Computed values

crystal & system & method & remark & result \\
\hline
Pca2₁ HfO$_{2}$ with 6.25% Ca on cation sites, compensated by vacancies on 3.12% of O sites & (001) film with ε$_{xx}$ = ε$_{yy}$ = +2% in the film plane, one Hf$_{30}$Ca$_{2}$O$_{62}$ SQS supercell, homogeneous reversal, former spacer layers carrying the polarization afterwards and former polar layers acting as spacers & r²SCAN+rVV10 & - & mean anion travel with respect to the cation sublattice 0.462 angstrom; effective anion charge averaged over the switching path -1.87 e \\
dissociation step *(CH3)2NNH2 → *N(CH3)2 + *NH2 on Br/Mo(110) with 5.3 Br atoms per nm² already on the surface & A = 1.12 nm² & harmonic transition-state theory on rev-vdW-DF2 & this method missed its lab check on clean surfaces' barriers; the layer rearranges into a higher form than its reference, and a lower one may exist; any barrier to entering the layer is left out; may be too fast, as any rise to the separated fragments isn't counted & log10 of the probability of reaction per impinging gas molecule at 300 °C, provided the layer does not block it -0.1 \\